DFT results

Compound & Space group & Method & Result & experimental value \\
\hline
orthorhombic Ni3ZnN & Cmcm & r2SCAN & density 8.31 g/cc; energy of cohesion 4.12 eV/atom; total DOS at the Fermi energy 0.34 per eV per atom & - \\
rhombohedral HfNF & R-3m & HSE06 & calculated smallest valence-to-conduction band separation at the same k-point 3.64 eV & - \\
tetragonal rhenium dioxide & - & r2SCAN & density 11.18 g/cc; decomposition energy (negative if stable) 145 meV atom⁻¹; energy of cohesion 5.91 eV/atom; total DOS at the Fermi energy 0.39 per eV per atom & ReO2 (phase not stated): density = 11.4 g/cm³ (298 K) \\
tetragonal copper monoselenide & P4/nmm & r2SCAN+rVV10 & width of the transparency window above the lowest plasmon 0.04 eV; width of the hyperbolic energy window 0.00 eV; C* 51; L* value 69; CIELAB a* 41; CIE 1976 colour parameter b* 30 & - \\
tetragonal lead(IV) sulfide & I4/mcm & r2SCAN+rVV10 & net magnetization 0.0 Bohr magnetons per atom & - \\
AlSeCl & Pnma & r2SCAN+rVV10 & decomposition energy (negative if stable) -3 meV atom⁻¹ & - \\
orthorhombic ordered SbSI0.5Cl0.5 & Pmc2_1 & HSE06+D3 & net magnetization 0.0 Bohr magnetons per atom & - \\
hexagonal NiTl & P6/mmm & r2SCAN+rVV10 & largest principal plasma frequency 7.48 eV; plasma frequency spread Δω_p (max − min) 4.42 eV & - \\
orthorhombic LaPtH3 & Cmcm & r2SCAN+rVV10 & heat of formation -0.7 eV/atom & - \\
orthorhombic bismuth sulfide iodide & Pmmn & r2SCAN+rVV10 with independent particles and r2SCAN+rVV10's gap, at long wavelengths & static birefringence Δn (IPA) 0.542; n(0) (IPA) 3.16 & - \\
kesterite-type CZGSe & - & r2SCAN+rVV10 & maximum eigenvalue of the hole effective-mass tensor 0.64 m_0; energy separation between the highest and second-highest valence bands at the VBM k-point 0.08 eV; smallest splitting between the lowest and next conduction bands near the conduction band minimum 1.44 eV; smallest energy separation to the next band among states near the valence band maximum 0.00 eV; average effective mass of the heavier carrier 0.58 m_0 & - \\
hexagonal Rb3Ba3SbAs2 & P-62m & r2SCAN+rVV10 & volume per atom 40 Å^3/atom & - \\
cubic ordered GaAs0.75P0.25 & P-43m & r2SCAN+rVV10 & m*_DOS,e 0.08 m_0; lightest principal electron mass 0.09 m_0; electron effective mass in the heaviest direction 0.09 m_0; vertical energy gap from the conduction band edge to the next band up 0.24 eV; hole DOS mass 1.25 m_0; m_h* along the lightest direction 0.37 m_0 & GaAs0.75P0.25 (alloy, F-43m): electron mass = 0.15 m_e (5.7e+18 carriers per cm³, 300 K, n-type, reflectivity and Faraday rotation) \\
monoclinic Th2RuGe2 & C2/m & r2SCAN & density 10.26 g/cc; energy of cohesion 5.96 eV/atom; total DOS at the Fermi energy 0.419 per eV per atom & - \\
tetragonal CaPt2Si2 & I4/mmm & PBEsol & net magnetization 0.0 Bohr magnetons per atom & - \\
hexagonal Sc2NS & P6_3/mmc & phonons alone in r2SCAN, at 300 K & electron MFP at 300 K from r²SCAN 5.8 nm & - \\